First-principles data

Calculations on Ge-site Al in hexagonal Ca₃Ge₄ [P6₃/m] (6h position, fractional coordinates 0.37, 0.06, 0.25) with hybrid DFT (HSE06) yield a (0/-) charge transition level above the VBM of 0.43 eV and a (0/-) charge transition level below the CBM of 0.27 eV.

Calculations on a random alloy of Zn₀.₂₅Cd₀.₇₅SnAs₂ [I-42d] with r2SCAN+rVV10 yield an average nearest-neighbor distance d(Cd–As) of 2.63 Å and an average nearest-neighbor distance d(Zn–As) of 2.48 Å.

Calculations on an interstitial Cu atom in α-KHF₂ [I4/mcm] (in the growth regime where the defect forms most readily) with r2SCAN with HSE06 band edges yield a formation energy with the Fermi level at midgap of 2.36 eV.

Calculations on a S antisite on the Se site in orthorhombic Cu₂CdSnSe₂S₂ [Fmm2] (in the growth regime where the defect forms most readily) with r2SCAN with HSE06 band edges yield an E_f(q = 0, EF = E_VBM) of 0.02 eV.

With DFT (r2SCAN), we obtain for the (10-11) facet of corundum-type V₂O₃ (outermost layer O, subsurface V, O and V) a m_loc of the uppermost V sites of 0.48 μB.

Calculations on Mg-site Li in monoclinic Mg₂NbN₃ [C2/c] with DD-RSH-CAM yield a (0/-) charge transition level above the VBM of 0.02 eV and a (0/-) charge transition level below the CBM of 2.78 eV.

Calculations on S-site F in tetragonal AgCuCdSiS₄ [I-4] (in the growth regime where the defect forms most readily) with r2SCAN with HSE06 band edges yield a formation energy with the Fermi level at midgap of 1.32 eV.

With r2SCAN+U, we obtain for the (0001) surface of CoMnO3 [R-3] (ending in Co over 3 O, from the bulk band edges) a CBM depth below vacuum of 3.8 eV.

Calculations on Si-site B complexed with an interstitial H atom in 3C-SiC with hybrid DFT (HSE06) yield a binding energy for EF at the VBM (> 0 is attractive) of 1.89 eV, a binding energy for EF at midgap (> 0 is attractive) of 2.29 eV, a binding energy for EF at the CBM (> 0 is attractive) of 1.32 eV and a binding energy for neutral pair from neutral constituents (> 0 is attractive) of 4.12 eV.

With DFT (r2SCAN), we obtain for Al-site Si complexed with a vacant Al site in theta-Al₂O₃ (remark: the host may rearrange around Si_Al–v_Al(-1)) a binding energy for Si_Al (q = +1) + Va_Al (q = -2) -> (Si_Al-Va_Al) (q = -1) (> 0 is attractive) of 0.98 eV.

Calculations on the (001) facet of triclinic Ba₃SrMo₄O₁₆ [P1] (outermost layer Ba, subsurface O and O, from the bulk band edges) with hybrid DFT (HSE06) yield a VBM depth below vacuum of 6.5 eV.

With hybrid DFT (HSE06), we obtain for a random alloy of MgMo₀.₂₅W₀.₇₅O₄ [P2/c] a theoretical band gap with SOC of 4.34 eV, a theoretical direct gap Eg^dir of 4.39 eV and a theoretical bandgap bowing coefficient b of 1.61 eV.

With r2SCAN with HSE06 band edges, we obtain for interstitial H in Cu2MgSiSe4 [Pmn21] (in the growth that favours it most) an E_f(q = +1, EF = E_VBM) of 1.07 eV and an E_f(q = -1, EF = E_VBM) of 2.77 eV.

Calculations on the (10-11) facet of hexagonal Ru₂B₃ [P6₃/mmc] (outermost layer B, subsurface B and RuB) with DFT (r2SCAN) yield a surface energy per unit area of 3.0 J m-2.

With r2SCAN with HSE06 band edges, we obtain for Cu-site Ni in triclinic Ag₂CuAsO₄ [P1] (in the growth regime where the defect forms most readily) (remark: further charges may be stable) an E_f(q = +1, EF = E_VBM) of 0.06 eV.

Calculations on trigonal VOSe [P3m1] with r2SCAN+rVV10 yield a net magnetic moment of the monolayer of 1.16 μB per formula unit, an overall nucleus-to-nucleus thickness of the 2D sheet of 2.48 Å, a relaxation strain of the exfoliated layer of -0.2 %, a bulk layer spacing d of 5.47 Å and a closest atomic contact between neighboring layers of 3.50 Å.